DFT results

Compound & Case & Functional & Remark & Result \\
\hline
amorphous In2O3 & In atom (bonded to 6 O; 2.72 Å from the defect) at interstitial H (charge +1; as a hydroxyl; nearest metals In at 2.5 Å, In at 2.6 Å, In at 2.7 Å, In at 2.8 Å and In at 3.0 Å) & LAK on r²SCAN geometries & such values missed their lab check, which had only other elements; a learned potential made the glass & indium-115 quadrupolar coupling C_Q -172 MHz \\
amorphous multicomponent oxide with In, Ga and Zn cations in a mole ratio of 4:1:1 & In atom (bonded to 6 O; 3.73 Å from the defect) at an O vacancy with one H 3.5 Å away (charge -1; as H on metal; the missing O was bonded to 2 In and 1 Ga; the metals nearest to the vacant site are In at 1.7 Å, In at 1.8 Å, In at 2.1 Å, In at 3.0 Å and In at 3.6 Å) & HSE06 on r²SCAN geometries & such values missed their lab check, which had only other elements; a learned potential made the glass; it may ionize in a larger cell; metals trap two of the electrons, and in HSE06 such forms are almost never as stable as charge +1 & indium-115 quadrupolar coupling C_Q -141 MHz \\
amorphous multicomponent oxide with In, Ga and Zn cations in a mole ratio of 10:1:1 & In atom (bonded to 5 O at 2.02 to 2.18 Å), quenched, defect-free, sample ID 5 & DFT (r2SCAN) & such values missed their lab check, which had only other elements; a learned potential made the glass & indium-115 quadrupolar coupling C_Q -157 MHz; quadrupolar asymmetry parameter η_Q 0.81 \\
amorphous In-Ga oxide (In:Ga = 2:1) & In atom (with a share of the trapped electrons; neighbours O at 2.14, 2.24 and 2.30 Å; H at 2.10 Å; nearest metal Ga at 2.62 Å; 1.52 Å from the defect) at an O vacancy holding one H (charge -1; as H on metal; the missing O was bonded to 1 In and 2 Ga; nearest metals In at 1.5 Å, Ga at 2.1 Å, Ga at 2.1 Å, In at 3.2 Å and Ga at 3.4 Å) & DFT (r2SCAN) & such values missed their lab check, which had only other elements; a learned potential made the glass; the structure isn't a minimum in HSE06; it may ionize in a larger cell; metals trap two of the electrons, and in HSE06 such forms are almost never as stable as charge +1 & indium-115 quadrupolar coupling C_Q -339 MHz; quadrupolar asymmetry parameter η_Q 0.41 \\
amorphous multicomponent oxide with In, Ga and Zn cations in a mole ratio of 3:1:1 & In atom (with a share of the trapped electrons; neighbours O at 2.15, 2.20, 2.24, 2.27 and 2.44 Å; nearest metal In at 2.93 Å; 1.95 Å from the defect) at an O vacancy (charge 0; the missing O was bonded to 3 In and 1 Zn; nearest metals In at 2.0 Å, In at 2.1 Å, Zn at 2.5 Å, In at 2.7 Å and Zn at 2.9 Å) & LAK on r²SCAN geometries & such values missed their lab check, which had only other elements; a learned potential made the glass; it may ionize in a larger cell & indium-115 quadrupolar coupling C_Q -114 MHz; quadrupolar asymmetry parameter η_Q 0.80 \\
amorphous multicomponent oxide with In, Ga and Zn cations in a mole ratio of 3:2:1 & In atom (bonded to 6 O at 2.07 to 2.26 Å), quenched, defect-free, sample ID 8 & DFT (r2SCAN) & such values missed their lab check, which had only other elements; a learned potential made the glass & indium-115 quadrupolar coupling C_Q 147 MHz; quadrupolar asymmetry parameter η_Q 0.71 \\
amorphous indium zinc oxide with an atomic In:Zn ratio of 5:1 & In atom (bonded to 6 O; 3.76 Å from the defect) at an O vacancy holding one H (charge -1; as H on metal; the missing O was bonded to 4 In; nearest metals In at 2.0 Å, In at 2.2 Å, In at 2.3 Å, In at 2.4 Å and Zn at 3.3 Å) & HSE06 on r²SCAN geometries & such values missed their lab check, which had only other elements; a learned potential made the glass; it may ionize in a larger cell; metals trap two of the electrons, and in HSE06 such forms are almost never as stable as charge +1 & indium-115 quadrupolar coupling C_Q 175 MHz \\
amorphous multicomponent oxide with In, Ga and Zn cations in a mole ratio of 2:3:1 & In atom (bonded to 5 O; 3.90 Å from the defect) at an O vacancy with one H 2.5 Å away (charge -1; as H on metal; the missing O was bonded to 2 Ga and 1 Zn; the metals nearest to the vacant site are Ga at 1.4 Å, Zn at 1.6 Å, Ga at 2.9 Å, Ga at 3.4 Å and Zn at 3.4 Å) & LAK on r²SCAN geometries & such values missed their lab check, which had only other elements; a learned potential made the glass; metals trap two of the electrons, and in HSE06 such forms are almost never as stable as charge +1 & indium-115 quadrupolar coupling C_Q 123 MHz \\
amorphous indium zinc oxide with an atomic In:Zn ratio of 1:3 & In atom (bonded to 5 O; to 6 O without the defect; 2.45 Å from the defect) at an O vacancy (charge +2; the missing O was bonded to 2 In and 2 Zn; nearest metals Zn at 2.3 Å, Zn at 2.4 Å, In at 2.5 Å, In at 2.6 Å and Zn at 2.9 Å) & HSE06 on r²SCAN geometries & such values missed their lab check, which had only other elements; a learned potential made the glass & indium-115 quadrupolar coupling C_Q -226 MHz \\
amorphous multicomponent oxide with In, Ga and Zn cations in a mole ratio of 1:2:1 & In atom (bonded to 5 O and 1 H; to 6 O without the defect; 1.85 Å from the defect) at an O vacancy with one H 2.3 Å away (charge -1; as H on metal; the missing O was bonded to 1 In, 2 Ga and 1 Zn; the metals nearest to the vacant site are Ga at 1.6 Å, In at 1.7 Å, Ga at 2.5 Å, Zn at 2.6 Å and In at 3.7 Å) & LAK on r²SCAN geometries & such values missed their lab check, which had only other elements; a learned potential made the glass; metals trap two of the electrons, and in HSE06 such forms are almost never as stable as charge +1 & indium-115 quadrupolar coupling C_Q 285 MHz \\
amorphous indium zinc oxide with an atomic In:Zn ratio of 2:1 & In atom (bonded to 5 O; to 6 O without the defect; 2.54 Å from the defect) at interstitial H (charge -1; as H on metal; nearest metals In at 1.9 Å, In at 1.9 Å, In at 2.5 Å, In at 3.1 Å and In at 3.4 Å) & LAK on r²SCAN geometries & such values missed their lab check, which had only other elements; a learned potential made the glass; the structure isn't a minimum in HSE06; usually not the lowest form at this charge; includes a lasting rearrangement of the glass & indium-115 quadrupolar coupling C_Q -260 MHz \\
amorphous indium gallium oxide with an atomic In:Ga ratio of 3:1 & In atom (bonded to 6 O at 2.12 to 2.29 Å), quenched, defect-free, sample ID 6 & HSE06 on r²SCAN geometries & such values missed their lab check, which had only other elements; a learned potential made the glass & indium-115 quadrupolar coupling C_Q -175 MHz \\
amorphous indium zinc oxide with an atomic In:Zn ratio of 1:5 & In atom (bonded to 6 O; 3.91 Å from the defect) at interstitial H (charge -1; as H on metal; nearest metals Zn at 1.7 Å, Zn at 1.7 Å, Zn at 2.9 Å, Zn at 3.1 Å and Zn at 3.2 Å) & LAK on r²SCAN geometries & such values missed their lab check, which had only other elements; a learned potential made the glass; usually not the lowest form at this charge & indium-115 quadrupolar coupling C_Q 141 MHz \\
amorphous multicomponent oxide with In, Ga and Zn cations in a mole ratio of 5:1:3 & In atom (bonded to 5 O; 3.99 Å from the defect) at an O vacancy holding one H (charge -1; as H on metal; the missing O was bonded to 4 In; nearest metals In at 1.8 Å, In at 1.9 Å, In at 2.1 Å, In at 2.8 Å and Ga at 3.7 Å) & LAK on r²SCAN geometries & such values missed their lab check, which had only other elements; a learned potential made the glass; it may ionize in a larger cell; metals trap two of the electrons, and in HSE06 such forms are almost never as stable as charge +1 & indium-115 quadrupolar coupling C_Q 270 MHz \\
amorphous indium gallium oxide with an atomic In:Ga ratio of 1:2 & In atom (bonded to 5 O at 2.07 to 2.15 Å), quenched, defect-free, sample ID 5 & HSE06 on r²SCAN geometries & such values missed their lab check, which had only other elements; a learned potential made the glass & indium-115 quadrupolar coupling C_Q 288 MHz \\
amorphous InGaZnO4 (cooled at 3 K/ps) & In atom (with a share of the trapped electrons; neighbours O at 2.24, 2.29 and 2.39 Å; nearest metal Zn at 3.03 Å; 4.14 Å from the defect) at interstitial H (charge -1; as a hydroxyl; nearest metals Ga at 2.4 Å, Ga at 2.4 Å, Zn at 2.6 Å, Ga at 3.2 Å and Ga at 3.3 Å) & LAK on r²SCAN geometries & such values missed their lab check, which had only other elements; a learned potential made the glass; it may ionize in a larger cell; metals trap two of the electrons, and in HSE06 such forms are almost never as stable as charge +1 & indium-115 quadrupolar coupling C_Q 380 MHz; quadrupolar asymmetry parameter η_Q 0.41 \\
amorphous multicomponent oxide with In, Ga and Zn cations in a mole ratio of 1:3:2 & In atom (bonded to 5 O; 2.67 Å from the defect) at interstitial H (charge +1; as a hydroxyl; nearest metals Zn at 2.5 Å, Zn at 2.5 Å, In at 2.6 Å, In at 2.7 Å and In at 2.8 Å) & HSE06 on r²SCAN geometries & such values missed their lab check, which had only other elements; a learned potential made the glass & indium-115 quadrupolar coupling C_Q -250 MHz \\
amorphous indium zinc oxide with an atomic In:Zn ratio of 1:1 & In atom (bonded to 5 O and 1 H; to 6 O without the defect; 1.99 Å from the defect) at an O vacancy holding two H (charge +2; as one H on metal and a hydroxyl; the missing O was bonded to 3 In; nearest metals In at 1.9 Å, In at 2.3 Å, In at 2.7 Å, Zn at 3.3 Å and Zn at 3.4 Å) & HSE06 on r²SCAN geometries & such values missed their lab check, which had only other elements; a learned potential made the glass; includes a lasting rearrangement of the glass; the sign means little, as η is near 1 & indium-115 quadrupolar coupling C_Q 121 MHz \\
amorphous multicomponent oxide with In, Ga and Zn cations in a mole ratio of 1:1:2 & In atom (bonded to 6 O; 3.81 Å from the defect) at an O vacancy (charge +2; the missing O was bonded to 2 In and 2 Zn; nearest metals Zn at 2.3 Å, In at 2.3 Å, In at 2.4 Å, Zn at 2.9 Å and Zn at 3.2 Å) & LAK on r²SCAN geometries & such values missed their lab check, which had only other elements; a learned potential made the glass; includes a lasting rearrangement of the glass; the sign means little, as η is near 1 & indium-115 quadrupolar coupling C_Q 147 MHz \\
amorphous multicomponent oxide with In, Ga and Zn cations in a mole ratio of 2:1:3 & In atom (bonded to 6 O; 3.19 Å from the defect) at interstitial H (charge +1; as a hydroxyl; nearest metals Zn at 2.5 Å, Zn at 2.5 Å, Zn at 2.6 Å, In at 2.7 Å and In at 3.2 Å) & DFT (r2SCAN) & such values missed their lab check, which had only other elements; a learned potential made the glass; includes a lasting rearrangement of the glass & indium-115 quadrupolar coupling C_Q 264 MHz; quadrupolar asymmetry parameter η_Q 0.75 \\
amorphous In-Ga-Zn oxide (In:Ga:Zn = 1:4:1) & In atom (bonded to 6 O at 2.10 to 2.47 Å), defect-free, quenched sample 8 & HSE06 on r²SCAN geometries & such values missed their lab check, which had only other elements; a learned potential made the glass & indium-115 quadrupolar coupling C_Q 168 MHz \\
amorphous indium gallium oxide with an atomic In:Ga ratio of 1:1 & In atom (with a share of the trapped electrons; neighbours O at 2.14, 2.22, 2.23, 2.25 and 2.42 Å; nearest metal Ga at 2.64 Å; 2.36 Å from the defect) at an O vacancy holding one H (charge -1; as H on metal; the missing O was bonded to 3 In and 1 Ga; nearest metals Ga at 1.5 Å, In at 2.4 Å, In at 2.4 Å, In at 2.5 Å and Ga at 3.6 Å) & DFT (r2SCAN) & such values missed their lab check, which had only other elements; a learned potential made the glass; it may ionize in a larger cell; metals trap two of the electrons, and in HSE06 such forms are almost never as stable as charge +1; the sign means little, as η is near 1 & indium-115 quadrupolar coupling C_Q -357 MHz; quadrupolar asymmetry parameter η_Q 0.95 \\
amorphous multicomponent oxide with In, Ga and Zn cations in a mole ratio of 2:1:1 & In atom (bonded to 5 O; to 6 O without the defect; 2.42 Å from the defect) at an O vacancy (charge +2; the missing O was bonded to 3 In and 1 Zn; nearest metals In at 2.2 Å, In at 2.4 Å, In at 2.4 Å, Zn at 2.9 Å and Ga at 3.5 Å) & HSE06 on r²SCAN geometries & such values missed their lab check, which had only other elements; a learned potential made the glass; includes a lasting rearrangement of the glass & indium-115 quadrupolar coupling C_Q 291 MHz \\
amorphous multicomponent oxide with In, Ga and Zn cations in a mole ratio of 2:1:2 & In atom (bonded to 6 O; 3.46 Å from the defect) at interstitial H (charge -1; as H on metal; nearest metals Ga at 1.6 Å, Ga at 1.9 Å, Zn at 3.1 Å, In at 3.1 Å and Ga at 3.4 Å) & HSE06 on r²SCAN geometries & such values missed their lab check, which had only other elements; a learned potential made the glass; usually not the lowest form at this charge; includes a lasting rearrangement of the glass & indium-115 quadrupolar coupling C_Q 86 MHz \\